* Cu3Ga2RhO6 (space group P63/mcm): r2SCAN+U mass per unit volume 6.54 g/cm³, ΔE vs. competing phases -13 meV per atom
* TaGa₃Ba₃Si₂O₁₄ (space group P321, No. 150), temperature: 300: Boltzmann equation in PET-MAD, on a structure that the potential relaxed and DFT didn't off-diagonal fraction κOD/κL at 300 K (phonon Boltzmann transport, MLFF) 14.42 %, fraction of the scattering of heat-carrying phonons arising from four-phonon (4ph) processes at 300 K in a Boltzmann transport calculation with a machine learning interatomic potential (MLIP) 10.8 %, phonon mean-free-path at a normalised accumulated thermal conductivity of 0.5 at 300 K (Peierls–Boltzmann equation, ML interatomic potential) 37.3 nm, κ_lat (a axis, 300 K, MLIP-BTE) 2.13 W/mK, lattice thermal conductivity κb at 300 K from BTE calculations with an ML potential 2.13 W/mK, lattice thermal conductivity along the c axis at 300 K (BTE, MLIP) 3.37 W/mK